Simulation summary

At the LDA level, antifluorite diberyllium carbide (under biaxial strain of +2.4% in the (110) plane, other dimensions fixed) shows a computed band gap of 1.05 eV.